DFT results

Crystal; Symmetry; Method; Result
HfTi2O3; P-62m; r²SCAN; magnetic moment 0.0 μB/atom
PdHfTi₂S₆(0001) surface; P312; r²SCAN; γ_surf 0.3 J/m²